Computed values

NbCuAl (Imma) by r²SCAN → mass density 7.000 g/cm^3, mean NN distance 2.609 angstrom, a-axis length 4.926 angstrom, cell parameter along the b axis 5.080 angstrom, c lattice constant 6.956 angstrom, average distance from the Nb site to its 16 nearest neighbors 2.949 angstrom
PbHg3Te4 (Cm) by GGA-PBEsol → mass density 7.318 g/cm^3, mean NN distance 2.862 angstrom, a-axis length 13.36 angstrom, cell parameter along the b axis 9.612 angstrom, c lattice constant 4.663 angstrom, β (conventional cell) 90.35 deg
Ge3S4Te2 (C2/m) by r²SCAN+D3(BJ) → mass density 4.568 g/cm^3, mean NN distance 2.485 angstrom, a-axis length 15.55 angstrom, cell parameter along the b axis 3.414 angstrom, c lattice constant 8.790 angstrom, β (conventional cell) 110.4 deg
In5PBi2Sb2 (I-4m2) by r²SCAN → mass density 6.120 g/cm^3, mean NN distance 2.795 angstrom, a-axis length 4.596 angstrom, c lattice constant 32.54 angstrom, average distance from the In site to its 4 nearest neighbors 2.819 angstrom